{"formula": "aqueous-phase scission of the silicon–oxygen bond in Si(OSiH3)3-OSiH3 (a molecular model for SiO2) by the H2PO4⁻ ion", "case": "3 further explicit waters, etchant at 1 mol/L, associative path", "xc": "ωB97M-V/SMD//B3LYP-D4", "remark": "this method missed its lab check", "ΔE‡_elec(gas) contribution to ΔG‡ (25 °C) [kJ mol⁻¹]": -133.7, "implicit solvation term in ΔG‡ (25 °C) [kJ mol⁻¹]": 121.2, "ZPE correction to the activation free energy at 25 °C [kJ mol⁻¹]": 2.8, "thermal enthalpy part of the Gibbs energy barrier at 25 °C [kJ mol⁻¹]": -4.4, "entropy correction (-TΔS) to the Gibbs activation energy at 25 °C [kJ mol⁻¹]": 73.7}
{"formula": "the aqueous oxidation of the Si-Si bond of SiF3-SiH2F (a cluster model of silicon) by H2O2", "case": "3 further explicit waters, etchant at 1 mol/L, multistep oxidation", "xc": "ωB97M-V/SMD//B3LYP-D4", "remark": "this method missed its lab check", "ΔE‡_elec(gas) contribution to ΔG‡ (25 °C) [kJ mol⁻¹]": -30.0, "implicit solvation term in ΔG‡ (25 °C) [kJ mol⁻¹]": 13.5, "ZPE correction to the activation free energy at 25 °C [kJ mol⁻¹]": 1.2, "thermal enthalpy part of the Gibbs energy barrier at 25 °C [kJ mol⁻¹]": -1.4, "entropy correction (-TΔS) to the Gibbs activation energy at 25 °C [kJ mol⁻¹]": 55.7}